Simulation summary

| crystal | system | method | remark | result |
|---|---|---|---|---|
| Si-doped MgZnO2 (Pmc2₁), 12.5% Si_Zn, 2.6×10²¹ cm⁻³ | ordered alloy host, neutral dopants in a periodic supercell, lattice fixed at undoped r2SCAN values, C_s site, without spin-orbit coupling | LAK on r²SCAN geometries | not checked against measurements; the host is distorted throughout the cell; the valence band edge is ill-defined | shift on doping of the lowest level into which the valence band edge splits -0.503 eV; spectral weight of the lowest level into which the valence band edge splits 10 %; shift on doping of the second-lowest level into which the valence band edge splits -0.442 eV; spectral weight of the second-lowest level into which the valence band edge splits 11 %; shift on doping of the third-lowest level into which the valence band edge splits -0.027 eV; spectral weight of the third-lowest level into which the valence band edge splits 44 % |
| 1.4×10²¹ cm⁻³ Cd-doped GaAlAs2 (P-4m2 host, Al-site dopant fraction 12.5%) | periodically doped ordered alloy, neutral impurities, r2SCAN cell parameters from before doping, excluding SOC | LAK on r²SCAN geometries | not checked against measurements | shift on doping of the lowest level into which the valence band edge splits -0.693 eV; spectral weight of the lowest level into which the valence band edge splits 11 %; shift on doping of the second-lowest level into which the valence band edge splits 0.215 eV; spectral weight of the second-lowest level into which the valence band edge splits 85 % |
| orthorhombic MgZnO2 (Pmc2₁) doped with W at 3.12% of the Mg sites, i.e. 6.6×10²⁰ W per cm³ | ordered alloy host, neutral dopants in a periodic supercell, lattice fixed at undoped r2SCAN values, C_s site, without spin-orbit coupling | LAK on r²SCAN geometries | not checked against measurements; another form is close in energy, and other methods may prefer it | shift on doping of the lowest level into which the valence band edge splits (majority spin) -0.083 eV; spectral weight of the lowest level into which the valence band edge splits (majority spin) 31 %; shift on doping of the second-lowest level into which the valence band edge splits (majority spin) 0.035 eV; spectral weight of the second-lowest level into which the valence band edge splits (majority spin) 56 % |
| Cu-substituted ZnTe (F-43m, Zn-site dopant fraction 6.25%, dopant concentration 1.1×10²¹ cm⁻³) | periodic dopant array, charge state q = 0, cell fixed to the undoped r2SCAN+rVV10 lattice, no SOC | r²SCAN | not checked against measurements | shift on doping of the lowest level into which the valence band edge splits -0.612 eV; spectral weight of the lowest level into which the valence band edge splits 10 %; shift on doping of the second-lowest level into which the valence band edge splits 0.212 eV; spectral weight of the second-lowest level into which the valence band edge splits 88 % |